Within r²SCAN, ScZr$_8$ (No. 139) is found to have a mean Sc Bader volume of 13.7 Å^3 and a mean Zr Bader volume of 24.6 Å^3.
Within r²SCAN, monoclinic ReO$_2$ (No. 14) is found to have a mean Re Bader volume of 10.8 Å^3 and a mean O Bader volume of 10.8 Å^3.
NpH$_3$ (No. 36) was studied in r²SCAN, where its mean Np Bader volume equals 19.6 Å^3 and its mean H Bader volume equals 7.2 Å^3.
PtC$_{10}$N$_2$H$_8$Cl$_4$ (No. 2) was studied in r2SCAN+rVV10, where its mean N Bader volume equals 11.4 Å^3, its mean H Bader volume equals 5.8 Å^3, its mean Pt Bader volume equals 21.2 Å^3, its mean C Bader volume equals 9.9 Å^3 and its mean Cl Bader volume equals 29.6 Å^3.